DFT results

crystal, space group, case, functional, remark, calculated Eg [eV]
CuNi2Sn, "I4/mmm, #139", -1% biaxial strain in the (001) plane, HSE06, doubtful: it relaxed to a cell whose proportions differ from the given one's by over 8%, 0.00